* amorphous SiO2 surface with an OH density of 4.1 nm⁻², reaction O-H* + Hf(NMe2)4 → O-Hf(NMe2)3* + HNMe2 (Hf(NMe2)4 = tetrakis(dimethylamido)hafnium) at a full inhibitor layer of butanoic acid (bound by nPrCOOH + OH* → C4H7O2* + H2O; 3.4 per nm²), less one molecule per cell,, lateral cell area: 1.45 nm²: rev-vdW-DF2//r²SCAN+rVV10 (remark: not checked against measurements; from a constrained structure, not a true saddle; one patch of a glass that a learned potential made; the slab has a lower form; the true top may be higher) apparent barrier (transition state vs. separated reactants) -0.61 eV, E_a from the adsorbed state 0.21 eV
* amorphous Ta2O5 surface with an OH density of 4.7 nm⁻², reaction [C2H3O2]* + HfCl4 → Cl* + [C2H3O2]HfCl3* at a full inhibitor layer of acetic acid (bound by AcOH + OH* → C2H3O2* + H2O; 3.9 per nm²), less one molecule per cell,, lateral cell area: 1.27 nm²: ωB97M-V//r²SCAN+rVV10 (remark: not checked against measurements; from a constrained structure, not a true saddle; one patch of a glass that a learned potential made; the slab has a lower form) apparent barrier (transition state vs. separated reactants) -2.01 eV, E_a from the adsorbed state 0.23 eV
* Si22C22O33H66 supercell representing low-k OSG (SiCOH) with one terminal methyl per Si, reaction Si-O + HF → Si-F + H-O of one molecule with one Si-O bond, mean value for 3 representative bonds: r²SCAN on r²SCAN+rVV10 geometries (remark: barely checked against measurements; the glass is a bond-switching model; probably about 0.2 eV too low, to judge by coupled cluster on molecules; at some sites a higher saddle may lie on the way) ΔE‡ (relative to the separated gas molecule and glass) 0.99 eV, E_a (from the molecule's lowest state next to the bond) 1.27 eV
* amorphous Si3N4 with 4.3×10¹⁴ cm⁻² NH2 and 4.3×10¹⁴ cm⁻² NH, reaction Mo(PhEt)2 → Mo(PhEt)* + PhEt (Mo(PhEt)2 = bis(ethylbenzene)molybdenum) at a full inhibitor layer of acetylacetone (enol) (bound by Hacac + NH2* → C5H7O2* + NH3; 3.4 per nm²), lateral cell area: 1.16 nm²: HSE06-D3(BJ)//r²SCAN+rVV10 (remark: not checked against measurements; from a constrained structure, not a true saddle; its edge-sharing tetrahedra may be unusually reactive; its electronic state is in doubt; one patch of a glass that a learned potential made; the slab has a lower form) apparent barrier (transition state vs. separated reactants) 7.65 eV, E_a from the adsorbed state 8.48 eV, transition-state energy difference between the inhibited and uninhibited surfaces (inhibited − uninhibited, each at its best site) 6.95 eV
* Co(0001) (clean surface), reaction [C6H17N2Si]* + HfCl4 → Cl* + [C6H17N2Si]HfCl3* at a full inhibitor layer of bis(dimethylamino)dimethylsilane (bound by SiMe2(NMe2)2 → SiC6H17N2* + ½ H2; 0.7 per nm²), lateral cell area: 1.47 nm²: optB88-vdW//r²SCAN+rVV10 (remark: not checked against measurements; from a constrained structure, not a true saddle) apparent barrier (transition state vs. separated reactants) -0.42 eV, E_a from the adsorbed state 1.68 eV
* amorphous HfO2 with 6.7 OH per nm², reaction Hf(NMe2)4 → HfC8H24N4(H)* (in which the surface's O-H bond parts, with what it took from the surface in brackets; Hf(NMe2)4 = tetrakis(dimethylamido)hafnium) at a full inhibitor layer of trimethoxy(propyl)silane (bound by Si(nPr)(OMe)3 + H* → SiC5H13O2* + CH4O; 2.5 per nm²), 1.19 nm² cell: rev-vdW-DF2//r²SCAN+rVV10 (remark: not checked against measurements; an unconfirmed saddle; one patch of a glass that a learned potential made) apparent barrier (transition state vs. separated reactants) 0.70 eV, E_a from the adsorbed state 1.28 eV, transition-state energy difference between the inhibited and uninhibited surfaces (inhibited − uninhibited, each at its best site) 2.57 eV
* amorphous Al2O3 surface with an OH density of 7.2 nm⁻², reaction [C6H13S]* + MoO2Cl2 → Cl* + [C6H13S]MoO2Cl at a full inhibitor layer of hexanethiol (bound by HexSH + OH* → C6H13S* + H2O; 4.5 per nm²), lateral cell area: 1.11 nm²: HSE06-D3(BJ)//r²SCAN+rVV10 (remark: not checked against measurements; from a constrained structure, not a true saddle; one patch of a glass that a learned potential made; the slab has a lower form) apparent barrier (transition state vs. separated reactants) -0.30 eV, E_a from the adsorbed state 0.44 eV
* wurtzite CoO(0001) with 5.7 bridging OH per nm² (a model of cobalt's native oxide), reaction [C4H9S]* + Ru(EtCp)2 → EtCp* + [C4H9S]Ru(EtCp) (Ru(EtCp)2 = bis(ethylcyclopentadienyl)ruthenium) at a full inhibitor layer of butanethiol (bound by BuSH + OH* → C4H9S* + H2O; 5.7 per nm²), 1.40 nm² cell: HSE06-D3(BJ)//r²SCAN+rVV10 (remark: not checked against measurements; a structure isn't fully relaxed; from a constrained structure, not a true saddle) apparent barrier (transition state vs. separated reactants) 9.58 eV, E_a from the adsorbed state 10.05 eV
* hydroxylated m-ZrO2(-111) surface (4.5 bridging OH/nm²), reaction [C4H9S]* + Ru(tmm)(CO)3 → [C4H9S]Ru(tmm)(CO)2* + CO (Ru(tmm)(CO)3 = tricarbonyl(trimethylenemethane)ruthenium) at a full inhibitor layer of butanethiol (bound by BuSH + OH* → C4H9S* + H2O; 3.0 per nm²), less one molecule per cell,, lateral cell area: 1.33 nm²: optB88-vdW//r²SCAN+rVV10 (remark: not checked against measurements; an unconfirmed saddle) apparent barrier (transition state vs. separated reactants) 0.41 eV, E_a from the adsorbed state 1.55 eV
* W(110) (clean surface), reaction [C4H10O3P]H* + Ru(EtCp)2 → [C4H10O3P]Ru(EtCp)* + EtCpH (Ru(EtCp)2 = bis(ethylcyclopentadienyl)ruthenium) at a full inhibitor layer of butylphosphonic acid (bound by BuPO3H2 → PC4H10O3* + ½ H2; 5.4 per nm²), lateral cell area: 1.48 nm²: rev-vdW-DF2//r²SCAN+rVV10 (remark: not checked against measurements; from a constrained structure, not a true saddle) apparent barrier (transition state vs. separated reactants) 6.84 eV, E_a from the adsorbed state 7.34 eV
* Mo(110) (clean surface), reaction MoO2Cl2 → MoO2Cl* + Cl* at a full inhibitor layer of 1,2,4-triazole (bound by triazole → C2H3N3*; 2.6 per nm²), lateral cell area: 1.54 nm²: r²SCAN+rVV10 (remark: not checked against measurements) apparent barrier (transition state vs. separated reactants) -1.47 eV, E_a from the adsorbed state 1.35 eV, E(adsorbed products) − E(separated reactants) -2.97 eV
* a-SiCN:H (39 at.% H, Si36N22C28H54), reaction Si-CH3 + H2O → Si-OH + CH4 of one molecule with one Si-CH3 bond, for one 1.87 Å Si–C bond selected for low transition-state energy, attacked Si coordinated by 2 N and 2 C, leaving C by 3 H and 1 Si, at 109°, 110° and 114° to the breaking bond: r²SCAN on r²SCAN+rVV10 geometries (remark: barely checked against measurements; the glass is a bond-switching model; probably about 0.2 eV too low, to judge by coupled cluster on molecules) ΔE‡ (relative to the separated gas molecule and glass) 1.53 eV, E_a (from the molecule's lowest state next to the bond) 1.93 eV
* amorphous WO3 with 4.1 OH per nm² (a model of tungsten's native oxide), reaction O-[C4H13NSi]* + MoO2Cl2 → O-MoOCl2(O[C4H13NSi])* at a full inhibitor layer of bis(dimethylamino)dimethylsilane (bound by SiMe2(NMe2)2 + 2 H* → SiC4H13N* + C2H7N; 2.0 per nm²), less one molecule per cell,, 1.46 nm² cell: optB88-vdW//r²SCAN+rVV10 (remark: not checked against measurements; one patch of a glass that a learned potential made) apparent barrier (transition state vs. separated reactants) 0.45 eV, E_a from the adsorbed state 1.80 eV, E(adsorbed products) − E(separated reactants) -0.25 eV
* bare Cu(111), reaction [C5H4N]* + Ru(EtCp)2 → EtCp* + [C5H4N]Ru(EtCp)* (Ru(EtCp)2 = bis(ethylcyclopentadienyl)ruthenium) at a full inhibitor layer of pyridine (bound by pyridine → C5H4N* + ½ H2; 4.7 per nm²), 1.48 nm² cell: optB88-vdW//r²SCAN+rVV10 (remark: not checked against measurements; from a constrained structure, not a true saddle) apparent barrier (transition state vs. separated reactants) 5.44 eV, E_a from the adsorbed state 6.19 eV
* TiN(111), with a full layer of O in the places of the next N, and H on one O in three, reaction O-H* + MoOF4 → O-MoF4(OH)*, 0.93 nm² cell: RPBE//r²SCAN+rVV10 (remark: r2SCAN+rVV10 missed its lab check on barriers) apparent barrier (transition state vs. separated reactants) 0.18 eV
* amorphous phase of ZrSiO4, reaction Si-O + H2O → Si-OH + H-O of one molecule with one Si-O bond, single site picked for low TS energy, d(Si–O) = 1.64 Å, attacked Si coordination 4 O, leaving O coordination 1 Si + 2 Zr, angles to the bond at that O = 100°, 137°: PBE0-D3(BJ) on r²SCAN+rVV10 geometries (remark: barely checked against measurements; a learned potential made the glass; other bonds change too; probably about 0.2 eV too low, to judge by coupled cluster on molecules; the search is unsure in glasses with a metal; the highest of 2 saddles; the attacked bond doesn't fully break) ΔE‡ (relative to the separated gas molecule and glass) 0.13 eV
* CH2-bridged OSG (SiCOH) with CH2 at 25% of the bridging sites (modeled as Si32C16O48H32), reaction Si-O + H2O → Si-OH + H-O of one molecule with one Si-O bond, one bond selected for low E_TS, r = 1.63 Å, CN(attacked Si) = 4 O, CN(leaving O) = 2 Si, θ(Si–O–Si) = 134°: PBE0-D3(BJ) on r²SCAN+rVV10 geometries (remark: barely checked against measurements; the glass is a bond-switching model; probably about 0.2 eV too low, to judge by coupled cluster on molecules) ΔE‡ (relative to the separated gas molecule and glass) 0.94 eV, E_a (from the molecule's lowest state next to the bond) 1.45 eV
* hydrogenated silicon nitride glass (SiN:H, H atomic fraction 20%) represented by Si44N62H26, reaction Si-H + HF → Si-F + H2 of one molecule with one Si-H bond, for one typical Si–H bond of length 1.49 Å, with Si bound to 1 H and 3 N and the departing H bound to 1 Si: rev-vdW-DF2 on r²SCAN+rVV10 geometries (remark: barely checked against measurements; the glass is a bond-switching model; probably about 0.2 eV too low, to judge by coupled cluster on molecules) ΔE‡ (relative to the separated gas molecule and glass) 1.32 eV, E_a (from the molecule's lowest state next to the bond) 1.82 eV
* bare Ru(0001), reaction Hf(OtBu)4 → Hf(OtBu)3* + OtBu* (Hf(OtBu)4 = tetrakis(tert-butoxo)hafnium) at a full inhibitor layer of pyridine (bound by pyridine → pyridine*; 2.5 per nm²), 1.57 nm² cell: r²SCAN+rVV10 (remark: not checked against measurements; the inhibitors move aside, over an unknown barrier) apparent barrier (transition state vs. separated reactants) 0.71 eV, E_a from the adsorbed state 1.94 eV, transition-state energy difference between the inhibited and uninhibited surfaces (inhibited − uninhibited, each at its best site) 3.15 eV, E(adsorbed products) − E(separated reactants) -0.04 eV
* Cu2O(100) with 5.6 bridging OH per 100 Å² (model for the native oxide on copper), reaction O-H* + Ru(tmm)(CO)3 → O-Ru(CO)3(tmm·H)* (Ru(tmm)(CO)3 = tricarbonyl(trimethylenemethane)ruthenium) at a full inhibitor layer of acetic acid (bound by AcOH + OH* → C2H3O2* + H2O; 5.6 per nm²), less one molecule per cell,, lateral cell area: 1.43 nm²: HSE06-D3(BJ)//r²SCAN+rVV10 (remark: not checked against measurements; other bonds change too) apparent barrier (transition state vs. separated reactants) 1.45 eV, E_a from the adsorbed state 2.16 eV, transition-state energy difference between the inhibited and uninhibited surfaces (inhibited − uninhibited, each at its best site) 1.13 eV, E(adsorbed products) − E(separated reactants) 1.05 eV
* a-SiO2 with OH:Si = 1:6 (Si36O75H6 cell), reaction Si-OH + HCl → Si-Cl + H2O of one molecule with one Si-OH bond, attack at Si with 4 O nearest neighbors, breaking a typical 1.62 Å bond to O, which has 1 H and 1 Si as neighbors and a bond angle of 115°: rev-vdW-DF2 on r²SCAN+rVV10 geometries (remark: barely checked against measurements; the glass is a bond-switching model; probably about 0.2 eV too low, to judge by coupled cluster on molecules; leaves out any barrier to the bond's final parting) ΔE‡ (relative to the separated gas molecule and glass) 0.93 eV, E_a (from the molecule's lowest state next to the bond) 1.06 eV